Simulation summary

At the DD-PBE0 level, GaBr2 (C2/m) shows a calculated band gap Eg of 4.00 eV. At the PBEsol level, Ni3AlGe2 (P4/mmm) (at 2.5 GPa) shows a calculated band gap Eg of 0.00 eV. According to LDA, VRhCoPd (Pmmm) has a calculated band gap Eg of 0.00 eV. At the PBEsol level, L10 NiPd shows a calculated band gap Eg of 0.00 eV. According to optB86b-vdW, Hf3FeRh2 (P4/mmm) has a calculated band gap Eg of 0.00 eV. According to HSE06, NiAgBi4 (P4/mmm) has a calculated band gap Eg of 0.00 eV. At the OFR2 level, CaInAlSe4 (I-4) (+2% biaxial strain in the (100) plane, other dimensions held) shows a calculated band gap Eg of 2.48 eV. At the HSE06 level, MnCo2InN (P4/mmm) (-0.8% uniaxial strain along [001]) shows a calculated band gap Eg of 0.00 eV.